First-principles data

monoclinic Ni2GeSi (space group P2_1/m), (001) biaxial strain, ε = -2% by r²SCAN → first-shell Si bond distance (max.) 2.360 Å, strain along the (001) plane normal 2.083 %
orthorhombic IrSiP (space group Pmn2_1), (010) biaxial strain, ε = +1.5% by r²SCAN → first-shell Si bond distance (max.) 2.470 Å, strain along the (010) plane normal -0.952 %
monoclinic Sr3Zn4Si2 (space group C2/m), under an applied pressure of 6 GPa by r²SCAN → first-shell Si bond distance (max.) 2.455 Å, ΔV/V -10.13 %
monoclinic Co2SiGe (space group Cm), under uniaxial strain of +1.6% in the [001] direction by r²SCAN → first-shell Si bond distance (max.) 2.824 Å, mean transverse strain ε_trans -0.494 %
triclinic Si6CSn4Ge (space group P1), under an applied pressure of 6 GPa by r²SCAN → first-shell Si bond distance (max.) 2.595 Å, ΔV/V -6.476 %
orthorhombic BaSi2 by r²SCAN → first-shell Si bond distance (max.) 2.414 Å
monoclinic Ag2HgSiSe2Te2 (space group Pm), under uniaxial strain of -3.6% in the [001] direction by r²SCAN → first-shell Si bond distance (max.) 2.551 Å, mean transverse strain ε_trans 1.307 %
orthorhombic VNiSi (space group Pnma), under uniaxial strain of -1.2% in the [001] direction by r²SCAN → first-shell Si bond distance (max.) 2.549 Å, mean transverse strain ε_trans 0.381 %
HfTiSiGe (space group P21/m), +1.6% biaxial strain in the (001) plane by r²SCAN → first-shell Si bond distance (max.) 2.847 Å, strain along the (001) plane normal -1.409 %
orthorhombic tridymite (SiO2) (space group C222_1) by HSE06 → first-shell Si bond distance (max.) 1.609 Å
orthorhombic GeSiO4 (space group Fdd2), under uniaxial strain of -1.5% in the [001] direction by r²SCAN → first-shell Si bond distance (max.) 1.625 Å, mean transverse strain ε_trans 0.633 %
HfTiSi4 (space group F222), +1.2% biaxial strain in the (001) plane by r²SCAN → first-shell Si bond distance (max.) 3.309 Å, strain along the (001) plane normal -0.388 %
orthorhombic SnGe2Si2 (space group Imm2) by r²SCAN → first-shell Si bond distance (max.) 2.566 Å
orthorhombic FeCoSi (space group Pnma), under an applied pressure of 5 GPa by PBEsol → first-shell Si bond distance (max.) 2.533 Å
TiCoRhSi (space group Cmmm), at 2.5 GPa by r²SCAN → first-shell Si bond distance (max.) 2.883 Å, ΔV/V -1.054 %
monoclinic Ni4SiGe3 (space group Pm), (010) biaxial strain, ε = +1.5% by r²SCAN → first-shell Si bond distance (max.) 2.441 Å, strain along the (010) plane normal -1.834 %
orthorhombic WSi2 (space group Pnma), (001) biaxial strain, ε = +1.6% by r²SCAN → first-shell Si bond distance (max.) 2.994 Å, strain along the (001) plane normal -0.660 %
SnSi4C (space group Imm2), -2.4% biaxial strain in the (001) plane by r²SCAN → first-shell Si bond distance (max.) 2.532 Å, strain along the (001) plane normal 2.317 %
monoclinic Sc5SiSe4S (space group C2/m), (001) biaxial strain, ε = -1% by r²SCAN → first-shell Si bond distance (max.) 2.697 Å, strain along the (001) plane normal 0.496 %
orthorhombic W3MoSi8 (space group Cmmm), (010) biaxial strain, ε = +1.2% by r²SCAN → first-shell Si bond distance (max.) 2.654 Å, strain along the (010) plane normal -0.382 %
orthorhombic Ca3SiO (space group Imma), under uniaxial strain of -1% in the [100] direction by HSE06 → first-shell Si bond distance (max.) 3.597 Å, mean transverse strain ε_trans 0.174 %
Si3Ge4 (space group C2/m), at 2 GPa by r²SCAN → first-shell Si bond distance (max.) 2.389 Å, ΔV/V -2.271 %
thortveitite-type In2Si2O7, (010) biaxial strain, ε = -3% by HSE06 → first-shell Si bond distance (max.) 1.630 Å, strain along the (010) plane normal 3.349 %
orthorhombic Cu2ZnSiS4, under uniaxial strain of +1.5% in the [010] direction by r²SCAN → first-shell Si bond distance (max.) 2.152 Å, mean transverse strain ε_trans -0.436 %
monoclinic HfSi4C4Sn (space group Cm), (001) biaxial strain, ε = -1.5% by r²SCAN → first-shell Si bond distance (max.) 1.930 Å, strain along the (001) plane normal 0.868 %
monoclinic Y2Re2CSi2 (space group C2/m), under an applied pressure of 6 GPa by r²SCAN → first-shell Si bond distance (max.) 2.481 Å, ΔV/V -3.670 %
triclinic SnGe2C3Si2 (space group P1), (001) biaxial strain, ε = +2.4% by HSE06 → first-shell Si bond distance (max.) 1.995 Å, strain along the (001) plane normal -1.866 %
orthorhombic Sr3SiO (space group Imma), (100) biaxial strain, ε = +0.5% by HSE06 → first-shell Si bond distance (max.) 4.008 Å, strain along the (100) plane normal -0.221 %
monoclinic Mg8Pd2Ag4SnSi (space group C2/m), under an applied pressure of 9 GPa by r²SCAN → first-shell Si bond distance (max.) 2.810 Å, ΔV/V -9.394 %
Zr2TiCo2Si3 (space group Cmc21) by r²SCAN → first-shell Si bond distance (max.) 2.949 Å
orthorhombic MnFe14Si (space group Cmmm), under uniaxial strain of +0.75% in the [100] direction by PBEsol → first-shell Si bond distance (max.) 2.414 Å, mean transverse strain ε_trans -0.279 %
orthorhombic Si4CSn3 (space group Pmm2), (001) biaxial strain, ε = +2% by r²SCAN → first-shell Si bond distance (max.) 2.567 Å, strain along the (001) plane normal -1.727 %